DFT results

WTe2, two-dimensional crystal, at the lattice parameters of SnTe2 | DFT-PBE (remark: doubtful) | work function φ: 4.8 eV